First-principles data

At the DFT-r2SCAN level, tetragonal Ti₄NbNi₄P₄ (space group I4/m) shows an interband ε2 (3 eV) of 16 and an interband ε2 (5 eV) of 10.

At the DFT-r2SCAN level, tetragonal TaGaAl₂ (space group I4/mmm) shows an interband ε2 (0.5 eV) of 5.4, an interband ε2 (0.75 eV) of 9.5, an interband ε2 (1 eV) of 12, an interband ε2 (1.25 eV) of 12, an interband ε2 (1.5 eV) of 11 and an interband ε2 (2 eV) of 27.

At the r2SCAN+rVV10 level, tetragonal La₂NiBi₄ (space group P4̄m2) shows an interband ε2 (3 eV) of 13 and an interband ε2 (5 eV) of 8.4.

At the DFT-r2SCAN level, MnRh4Ga3 (space group R-3m) shows an interband ε2 (0.5 eV) of 21, an interband ε2 (0.75 eV) of 25, an interband ε2 (1 eV) of 27, an interband ε2 (1.25 eV) of 23, an interband ε2 (1.5 eV) of 20 and an interband ε2 (2 eV) of 18.

At the DFT-r2SCAN level, orthorhombic ErNiGa (space group Pnma) shows an interband ε2 (0.5 eV) of 84, an interband ε2 (0.75 eV) of 61, an interband ε2 (1 eV) of 35, an interband ε2 (1.25 eV) of 24, an interband ε2 (1.5 eV) of 20 and an interband ε2 (2 eV) of 18.

At the DFT-r2SCAN level, orthorhombic ScRu (space group Imma) shows an interband ε2 (3 eV) of 21 and an interband ε2 (5 eV) of 12.

At the DFT-r2SCAN level, tetragonal Sr₂CaPt₄Zn₃ (space group P4̄m2) shows an interband ε2 (0.5 eV) of 48, an interband ε2 (0.75 eV) of 52, an interband ε2 (1 eV) of 30, an interband ε2 (1.25 eV) of 22, an interband ε2 (1.5 eV) of 21 and an interband ε2 (2 eV) of 15.

According to DFT-r2SCAN, cubic MgZrNi₄ (space group F4̄3m) has an interband ε2 (0.5 eV) of 142, an interband ε2 (0.75 eV) of 69, an interband ε2 (1 eV) of 38, an interband ε2 (1.25 eV) of 41, an interband ε2 (1.5 eV) of 37 and an interband ε2 (2 eV) of 16.